Computed values

Fe₃Co₃Pd₂Ni₄ (Cm); DFT (PBEsol); density of electronic states g(E) within roughly 0.4 eV on either side of the Fermi level 1.117 states/eV per atom; spin polarization ratio near the Fermi energy -56.80 %; maximum site-projected spin moment 2.576 Bohr magnetons
InGaN₂ (Cm), ε_[010] = +0.5%, uniaxial; DFT (PBE); d_max from Ga to its first coordination shell 2.034 angstrom; average transverse strain -0.130 %